First-principles data

With hybrid DFT (HSE06), we obtain for tetragonal MnSi₂ (space group P4/mmm, tetragonal) a magnetic moment of 0.31 μB per atom.
Calculations on trigonal AlHgIS (space group P3m1, trigonal) with HSE06+D3 yield a calculated smallest direct gap of 1.500 eV.